Simulation summary

At the DD-RSH-CAM level, In on Zn's site in Zn4SeS3 (P-43m) (an ordered alloy) shows a nearest-neighbour In–S distance, charge state +1 of 2.45 Å, a magnitude of the In displacement from its lattice site for defect charge +1 of 0.03 Å, a nearest-neighbour In–S distance, charge state -1 of 2.65 Å and a magnitude of the In displacement from its lattice site for defect charge -1 of 0.86 Å.